Computed values

hexagonal Ti (titanium) in P63/mmc, hexagonal, free-standing 0.78 nm diameter [10-10] nanowire, 14 atoms per unit cell by PBEsol on rescaled r²SCAN geometries (remark: partly reconstructed from the ideal cut; a lower magnetic state may have been missed; functionals differ widely on its moments) -> g(EF), electronic density of states per atom at the Fermi level 1.69 states/(eV atom)
Ta(NMe2)5 adsorbed on hydroxylated wurtzite ZnO(10-10), with 3.0 terminal OH, 3.0 bridging OH and 3.0 H2O per nm², coverage 0.75 per nm², reacted: TaC10H31N5 (with H from the surface, on O) by RPBE-D3//r²SCAN+rVV10 (remark: not checked against measurements; other products may be lower) -> reactive chemisorption energy, gas-phase reference (negative = exothermic) -1.90 eV
bare (010) β-Ga2O3, N atom (in C2H6N; bonded to 2 C, and to 2 Ga of the surface) of reacted SiMe2(NMe2)2 (split into C4H12NSi (on Ga and O) and C2H6N (on Ga)), adsorbate coverage of 0.73 per nm² by PBEsol ΔSCF on r²SCAN+rVV10 geometries (remark: not checked against measurements; the surface is metastable, as it has a lower form; other products may be lower) -> N 1s XPS chemical shift vs. N bonded to 2 C and one Si in gas-phase BDMADMS 1.34 eV
SiH4* → SiH3* + H* on Co/Si-terminated CoSi(100) with 3.4 preadsorbed CH2CHCH2 per nm², slab area 1.17 × 10⁻¹⁴ cm² per cell by harmonic transition-state theory on r²SCAN+rVV10//rev-vdW-DF2 (remark: the same calculation in rev-vdW-DF2 missed its lab check on clean surfaces' barriers; the layer rearranges into a higher form than its reference, and a lower one may exist; the slab's lower magnetic state isn't used) -> log10 kb (s⁻¹ per site, unit coverages) at 300 °C 8.9, decadic logarithm of the reactive sticking coefficient at 300 °C in the absence of blocking by the layer 0.0
reaction Co(acac)2(g) + Si2H6(g) → Co(s) + 2 SiH3OC(CH3)(CHC(CH3)(O))(g), acac: acetylacetonate by rev-vdW-DF2 (remark: this method missed its lab check, putting depositions too far uphill) -> reaction energy without zero-point or thermal corrections -1.20 eV, ΔG at 200 °C with each gas at 1 bar -1.24 eV, ΔG at 300 °C with each gas at 1 bar -1.26 eV, ΔG at 400 °C with each gas at 1 bar -1.28 eV
(001) face of monoclinic HfO2, reconstructed while bare and then modified by replacing O with 2 Br at 0.9 per nm², recoil ejection of Hf from the surface, kick along the outward normal to the Hf atom, which has 5 Hf-O and 1 Hf-Br bonds to the surface and lies 1.92 Å below the highest atom, 1.06 nm² cell at 0 K, one trajectory after a recoil of 14.96 eV, the departing fragment being the kicked atoms with any ligands that hung on them, less any that have broken away by r²SCAN molecular dynamics (remark: may be off, as the trajectory didn't conserve energy well) -> force pulling the departing fragment back at t = 14.42 fs 4.87 eV/Å, force pulling the departing fragment back at t = 26.81 fs 4.14 eV/Å, force pulling the departing fragment back at t = 43.08 fs 2.43 eV/Å, force pulling the departing fragment back at t = 60.53 fs 3.46 eV/Å, force pulling the departing fragment back at t = 78.53 fs 7.06 eV/Å, force pulling the departing fragment back at t = 101.16 fs 3.95 eV/Å
metal-insulator-metal stack (amorphous HfO2, TiN(001) electrodes), Hf atom (bonded to 2 N at 2.01 to 2.15 Å and 4 O at 2.08 to 2.25 Å; bonded to the added N; 2.2 Å into the amorphous HfO2 from the electrode's outer plane) at N on O's site (2.4 Å into the amorphous HfO2 from the electrode's outer plane) in a stack by r²SCAN ΔSCF (remark: atoms' shifts narrowly missed their lab check; one small model of the interface; the stack has a lower, rebuilt form; includes a wider rearrangement of the stack; without the defect, a final state screened by an electron from the metal, up to 1 eV under the poorly screened one; a final state screened by an electron from the metal, up to 1 eV under the poorly screened one; the frozen core made Hf's shifts 21% too large in test molecules) -> Hf 4f core-level shift (CLS) referenced to the same atom in the defect-free cell -1.66 eV
the second transition state in the aqueous cleavage of the B-N bond of B(NH2)2-NHB(NH2)2 (a cluster model of boron nitride) by acid hydrolysis with H3O⁺, 3 further explicit waters, etchant at 1 mol/L, associative path; at this point: H transfer by ωB97M-V/SMD//B3LYP-D4 -> Wiberg bond order between the central B and the leaving N 0.89, IAO charge on the central B atom 0.78 e, partial charge on the leaving nitrogen from intrinsic atomic orbital analysis -0.85 e
atomic N adsorbate on a free-standing single layer of MoSe2, 0.66 adsorbates per nm² by r²SCAN+rVV10 (remark: at best metastable, as a reacted form is lower in r2SCAN+rVV10) -> shortest N_ads–Mo_surf bond distance 2.01 angstrom
vacant Ga site near the interface of pseudomorphic In0.5Ga0.5As on InP(001), depth 8.1 Å in In0.5Ga0.5As from interface 1, 4 As nearest neighbours by HISS (remark: one site in one model; a metastable level in HSE06; the same calculation in HSE06 missed its lab check) -> -2/-3 trap level above the In0.5Ga0.5As valence band edge 0.69 eV
a Ga vacancy near the interface of Al2SiO5 on GaN(0001), 6.1 Å into the GaN from interface 1, the Ga face, (0001), of GaN against Al2SiO5, at a site bonded to 4 N by HISS (remark: one site in one model; the defect moves or rebonds away from this site; not converged with the cell's size; a broken-symmetry spin state; the same calculation in HSE06 missed its lab check) -> defect effective U parameter centered on charge state +2 -0.64 eV
corundum (aluminium oxide), complex of substitutional Hf on the Al site and a vacant Al site (Hf_Al–Va_Al), charge +1, spin 3/2, about C1 symmetry, nucleus: O with 3 Al at 1.89 to 1.95 Å, 3.23 Å from the atom with the most spin by HSE06 (remark: the ground state is unsure) -> ¹⁷O isotropic hyperfine coupling constant -17.0 MHz, A_dip(¹⁷O) (A∥ = A_iso + 2A_dip) -40.9 MHz, e²qQ/h for ¹⁷O -13.2 MHz, electric field gradient asymmetry parameter 0.24, Voronoi spin population of the atom 0.799 electrons, Ns↑ − Ns↓ in the atom's PAW sphere 0.012 electrons
amorphous oxide with a metal composition of In:Ga:Zn = 1:2:1, Ga atom (bonded to 4 O at 1.82 to 1.93 Å) (the higher in coupling of 2 such), pristine structure from quench run 7 by HSE06 on r²SCAN geometries (remark: such values missed their lab check; a learned potential made the glass) -> ⁷¹Ga NMR quadrupolar coupling parameter C_Q 20.1 MHz
HfZrO4 in Pc, Si on Hf's site next to W on Hf's site, polar orthorhombic phase, Hf and Zr in alternate (001) planes, charge 0, spin 1, about C1 symmetry, nucleus: O with 1 W at 2.08 Å, 2 Zr at 2.15 to 2.23 Å and 1 Hf at 2.24 Å, 2.08 Å from the atom with the most spin by HSE06 -> ¹⁷O isotropic hyperfine coupling constant 1.57 MHz, A_dip(¹⁷O) (A∥ = A_iso + 2A_dip) 1.99 MHz, Voronoi spin population of the atom 0.064 electrons, p-orbital spin population in the atom's PAW sphere 0.013 electrons
diamond-cubic Ge in Fd-3m, Te on Ge's site, charge +1, 1 unpaired electron by PBEsol (remark: from a small supercell, whose images affect the defect strongly; the host's gap nearly or wholly closes in this functional) -> on-site IFC of Te (softest axis) 7.1 eV/Å², on-site force constant of Te along the intermediate principal axis 7.1 eV/Å², on-site spring constant k_max of tellurium in the direction of greatest stiffness 7.5 eV/Å²
Si2H6* on Mo3Si(110) (Si-terminated) with 5.9 I per nm² pre-adsorbed, slab area 1.35 × 10⁻¹⁴ cm² per cell by rev-vdW-DF2 (remark: this method missed its lab check on clean surfaces; it may split as it lands; an adsorbate has partly split; it binds differently on the clean surface) -> adsorption energy difference from the bare surface (positive if weaker) 1.45 eV
bixbyite In2O3 in Ia-3, Al on In's site next to Mo on In's site, charge +3, C1 symmetry, local vibrational mode: the 2nd highest of 3 found about its light atoms, mostly of atoms other than the defect's Al, in a phonon gap by RPBE at r²SCAN's lattice (remark: its lab check passed, but had no case like this; the structure may be metastable in r2SCAN; further local modes may be missing) -> harmonic frequency 278 cm^-1
amorphous In-Zn oxide (In:Zn = 5:1), In atom (bonded to 5 O at 2.10 to 2.21 Å), defect-free, quenched sample 3 by r2SCAN (remark: such values missed their lab check, which had only other elements; a learned potential made the glass) -> ¹¹⁵In NMR quadrupolar coupling parameter C_Q 161 MHz, quadrupolar asymmetry parameter ηQ 0.62
gaseous HfS2, name: hafnium disulfide by binary-encounter-Bethe (BEB) theory on G0W0 levels//ωB97X-D3(BJ) (remark: not checked against measurements) -> total electron-impact ionization cross section at 70 eV 14.8 Å², total electron-impact ionization cross section at 100 eV 13.5 Å², total electron-impact ionization cross section at 200 eV 9.85 Å², total electron-impact ionization cross section at 500 eV 5.44 Å², total electron-impact ionization cross section at 1000 eV 3.22 Å²
(2×1) Si0.5Ge0.5(100) with one hydrogen atom chemisorbed on each atom of the surface dimers, etch step (*Si)GeH3 + *Ge-H → *Si + *Ge + GeH4(g) (GeH4 leaving, with a neighbour's H; once the site has reacted with 2 H2), at the germanium atom originally bound to hydrogen at 1.53, 1.53 and 1.54 Å and to silicon at 2.40 Å, with the 2.40 Å bond being cleaved, 1.22 nm² slab model by rev-vdW-DF2//r²SCAN+rVV10 (remark: r2SCAN+rVV10 missed its lab check on desorption; may include the relief of strain in an etched pit; one random arrangement of the alloy) -> energy of reaction to form the isolated products 1.08 eV, desorption energy E_des of the volatile product 0.26 eV
orthorhombic Si2N2O (disilicon dinitride oxide) in Cmc21, orthorhombic, B interstitial (B_i), in the energetically most favorable arrangement on its migration route by HSE06 (remark: a rival form or path lies close; not checked against measurements) -> P_min (q = +3, EF at VBM), lowest principal value of the elastic dipole tensor Pij (P > 0 for expansion) -19.7 eV, intermediate principal value of the elastic dipole tensor (positive = expansive) for charge state +3, Fermi level at the VBM -1.9 eV, elastic dipole tensor, max. principal value (q = +3, EF at VBM, > 0 for expansion) 1.9 eV
amorphous In-Ga-Zn oxide (In:Ga:Zn = 2:1:3), metal atom (of those within 4 Å) whose 1s level changes most at an O vacancy (charge +2) by LAK ΔSCF on r²SCAN geometries (remark: not checked against measurements; a learned potential made the glass; without the cell's charged background, about 0.2 eV higher per unit of positive charge; some sites include a lasting rearrangement of the glass) -> lowest Zn 2p binding energy shift among 17 Zn sites with respect to the Zn average in the defect-free film -0.58 eV, highest Zn 2p core-level shift among 17 Zn sites, relative to the mean Zn 2p binding energy of the defect-free film 1.16 eV, ΔEB(Zn 2p) relative to the Zn average in the defect-free film (mean of the 5 sites coordinated to 3 O) 0.73 eV, ΔEB(Zn 2p) relative to the Zn average in the defect-free film (mean of the 11 sites coordinated to 4 O) 0.26 eV
adsorbate-free β-Si3N4(0001) surface, band of the rock of CH3 bonded to C (mixed with the rock of CH3 bonded to N; rock of CH2 bonded to C and N; the highest in wavenumber of 3 such; 2 modes per cell) at the reacting site after the step Hf(NEtMe)4 → Hf(NEtMe)3* + NEtMe*, computational cell 1.5 nm² in area by PBEsol (remark: such values missed their lab check in r2SCAN+rVV10; the product may have lower forms) -> intensity-weighted mean harmonic frequency 1178 cm^-1
lone indium (In) atom on free-standing pristine monolayer 1H-WSe2, lattice stretched 6% in both in-plane directions, adsorbed state, 81-atom supercell of the sheet by HSE06+rVV10 on r²SCAN+rVV10 geometries (remark: the spin state depends on the k-mesh) -> HOMO level, with the atom-side vacuum level as zero -4.43 eV, LUMO level, with the atom-side vacuum level as zero -4.15 eV